Formula & Space group & Functional & Lattice parameter a [angstrom] & Cell parameter along the c axis [angstrom] \\
\hline
NbHf₄TiC₆ & P3m1 & r²SCAN & 3.229 & 15.79 \\